Simulation summary

When amorphous 61.3HfO2·15.6Sc2O3·12.7SiO2·10.4ZrO2 is calculated with r²SCAN with HSE06's shift (remark: a learned potential made the glass), the calculated Tauc gap is 5.453 eV and the real part of the refractive index at 633 nm is 2.032.
When amorphous 59.1Ta2O5·14.8Y2O3·26.1HfO2 is calculated with r²SCAN with HSE06's shift (remark: a learned potential made the glass), the calculated Tauc gap is 4.848 eV and the real part of the refractive index at 633 nm is 2.085.
When amorphous Si0.6Ca0.29Mg0.11O0.594N0.67 is calculated with r²SCAN with HSE06's shift (remark: a learned potential made the glass), the calculated Tauc gap is 4.822 eV and the real part of the refractive index at 633 nm is 1.844.
When amorphous 62.9HfO2·14.3Al2O3·14.9SiO2·8TiO2 is calculated with r²SCAN with HSE06's shift (remark: a learned potential made the glass), the calculated Tauc gap is 4.445 eV and the real part of the refractive index at 633 nm is 1.949.